DFT results

When the Fe_Ga defect in WZ GaAs (sublattice concentration 1/18) is calculated with GGA-PBE (remark: doubtful: the moment doesn't fit the electron count, so bands are partly filled on this k-mesh), the total magnetization of the cell is 4.283 Bohr magnetons and the largest local magnetic moment (spin contribution) is 3.018 Bohr magnetons.

We ran GGA-PBE on Br substituting for S (site 2 of 5) in HgMg4S5 (space group Cm) (1 in 15) (remark: doubtful) and found that its total magnetization of the cell is 0.334 Bohr magnetons and its largest local magnetic moment (spin contribution) is 0.035 Bohr magnetons.

We ran GGA-PBEsol on a neutral Li vacancy (11-fold site) in Li2Sr2CTe (space group Pmn21) (24-atom cell) (remark: doubtful: the moment doesn't fit the electron count, so bands are partly filled on this k-mesh) and found that its total magnetization of the cell is 0.877 Bohr magnetons and its largest local magnetic moment (spin contribution) is 0.177 Bohr magnetons.

We ran GGA-PBE on Zn substituting for Li in Li6NiCl8 (space group Fm-3m) (8.33% Zn) and found that its total magnetization of the cell is 3 Bohr magnetons and its largest local magnetic moment (spin contribution) is 1.246 Bohr magnetons.

When a vanadium substitutional on Hf (site 3 of 3) in monoclinic Hf3Zr3N4O6 (space group Cm) (V doping level: 11.1%) is calculated with LDA, the total magnetization of the cell is 1 Bohr magnetons and the largest local magnetic moment (spin contribution) is 0.958 Bohr magnetons.

When the V_Bi× defect in beta-KBiS2 (28 atoms per supercell) is calculated with LDA (remark: doubtful: the moment doesn't fit the electron count, so bands are partly filled on this k-mesh), the total magnetization of the cell is 1.74 Bohr magnetons and the largest local magnetic moment (spin contribution) is 0.133 Bohr magnetons.

We ran GGA-PBEsol on the Ta_Ti defect (site 2 of 2) in orthorhombic hafnium titanium oxide (HfTi3O8) (space group Immm) (sublattice concentration 1/9) (remark: doubtful) and found that its total magnetization of the cell is 0.359 Bohr magnetons and its largest local magnetic moment (spin contribution) is 0.057 Bohr magnetons.

When a neutral I vacancy in Ba2OI2 (space group Ibam) (30-atom cell) is calculated with r2SCAN+D4, the total magnetization of the cell is 1 Bohr magnetons and the largest local magnetic moment (spin contribution) is 0.014 Bohr magnetons.

We ran GGA-PBEsol on the V_F× defect (site 2 of 3) in orthorhombic magnesium zinc fluoride (Mg3ZnF8) (space group Immm) (36 atoms per supercell) and found that its total magnetization of the cell is 1 Bohr magnetons and its largest local magnetic moment (spin contribution) is 0.254 Bohr magnetons.

When the Mn_Sc defect in tetragonal MgScSe2I (space group I-4m2) (sublattice concentration 1/5) is calculated with GGA-PBEsol, the total magnetization of the cell is 4 Bohr magnetons and the largest local magnetic moment (spin contribution) is 3.645 Bohr magnetons.

We ran r²SCAN on a neutral Cu interstitial in MnHfO3 (space group R3c) (40-atom cell) and found that its total magnetization of the cell is 1 Bohr magnetons and its largest local magnetic moment (spin contribution) is 3.941 Bohr magnetons.

We ran PBE+D4 on the V_Mg× defect (site 3 of 3) in monoclinic magnesium zinc oxide (Mg5Zn2O7) (space group C2/m) (42 atoms per supercell) (remark: doubtful) and found that its total magnetization of the cell is 2 Bohr magnetons.

When the N_O defect (site 2 of 2) in rhombohedral gallium aluminum oxide (GaAlO3) (space group R3) (sublattice concentration 1/24) is calculated with GGA-PBE, the total magnetization of the cell is 1 Bohr magnetons and the largest local magnetic moment (spin contribution) is 0.635 Bohr magnetons.

We ran r2SCAN+rVV10 on the Sn_Al defect in calcite-type AlBO3 (space group R-3c) (sublattice concentration 1/8) and found that its total magnetization of the cell is 1 Bohr magnetons and its largest local magnetic moment (spin contribution) is 0.214 Bohr magnetons.

When the In_Ge defect in tetragonal Ge2SiN4 (space group I-42d) (In doping level: 25%) is calculated with PBE+D3(BJ), the total magnetization of the cell is 0.999 Bohr magnetons and the largest local magnetic moment (spin contribution) is 0.076 Bohr magnetons.

When the V_Sb× defect in monoclinic BiSbN2F2 (space group C2/c) (24 atoms per supercell) is calculated with PBE+D3(BJ), the total magnetization of the cell is 4.999 Bohr magnetons and the largest local magnetic moment (spin contribution) is 0.728 Bohr magnetons.